With DFT-LDA, we obtain for C6H4Br2O2Se (space group #7) (under an applied pressure of 0.5 GPa) (remark: doubtful) a m_h* (harmonic average over directions) of 4.726 mₑ.

Calculations on sulfur (space group #154) ((11-20)-plane biaxial strain: +4.5%) with TASK yield a m_h* (harmonic average over directions) of 1.453 mₑ.

With DFT (PBEsol), we obtain for CsBi2NbSe6 (space group #12) (remark: doubtful) a m_h* (harmonic average over directions) of 0.545 mₑ.

With WC, we obtain for tetragonal perovskite potassium niobate (+3.6% shear deformation between [110] and [001]) (remark: doubtful) a m_h* (harmonic average over directions) of 1.506 mₑ.

Calculations on CuBSSe (space group #9) with TASK yield a m_h* (harmonic average over directions) of 0.453 mₑ and a median ħω of optical transitions of 6.343 eV.

Calculations on CdS (space group R3m) with DFT-LDA yield a m_h* (harmonic average over directions) of 0.329 mₑ. As measured, CdS (wurtzite, P63mc) has a hole mass of 0.8 m_e.

Calculations on Ag3NO3Se (space group #161) with DFT (PBEsol) yield a m_h* (harmonic average over directions) of 1.395 mₑ, an arithmetic mean of the Voigt and Reuss shear moduli of 9.29 GPa, an E_Hill of 26.29 GPa, an elastic stiffness coefficient c11 of 78.99 GPa and an elastic stiffness coefficient c12 of 51.15 GPa.

Calculations on C17H15NO4 (space group #1) ((001)-plane biaxial strain: +2%) with r2SCAN+D3(BJ) (remark: doubtful) yield a m_h* (harmonic average over directions) of 6.603 mₑ.

Calculations on C2H4N2NiSe4 (space group #14) (same cell size and shape as C2H4N2NiS4) with HSE06 hybrid DFT (remark: doubtful) yield a m_h* (harmonic average over directions) of 1.821 mₑ.

With r2SCAN meta-GGA, we obtain for Na2TlInCl4 (space group Imma) (on the lattice of Na2TlInBr4) (remark: doubtful) a m_h* (harmonic average over directions) of 2.147 mₑ.

With PBEsol+D3, we obtain for monoclinic cadmium metasilicate (+2% [010] uniaxial strain) (remark: doubtful) a m_h* (harmonic average over directions) of 2.931 mₑ.

Calculations on Ag3CuS2 (space group #88) ((001)-plane biaxial strain: +0.8%) with r2SCAN meta-GGA (remark: doubtful) yield a m_h* (harmonic average over directions) of 0.708 mₑ.

Calculations on CdHgZn3Te5 (space group R3m) with DFT-LDA yield a m_h* (harmonic average over directions) of 0.128 mₑ.

With rVV10, we obtain for C6H7N3O3 (space group #14) ((001)-plane biaxial strain: +1.6%) a m_h* (harmonic average over directions) of 5.138 mₑ, a strain energy per atom of 0.452 meV atom⁻¹ and an average in-plane stress (σ_xx + σ_yy)/2 (tensile > 0) of 0.517 GPa.

Calculations on a freestanding sheet of ordered SnSe0.5Te0.5 (biaxially strained in plane by +1%) with DFT (PBEsol) yield a m_h* (harmonic average over directions) of 0.111 mₑ, a strain energy per atom of 1.742 meV atom⁻¹ and a mean in-plane stress (σ_xx + σ_yy)/2 (negative in compression) of 0.569 N/m.

With r2SCAN meta-GGA, we obtain for Ag2SiS3 (space group #14) (+2% [010] uniaxial strain) a m_h* (harmonic average over directions) of 1.880 mₑ, a strain energy per atom of 0.977 meV atom⁻¹ and a tension-positive uniaxial stress of 0.744 GPa.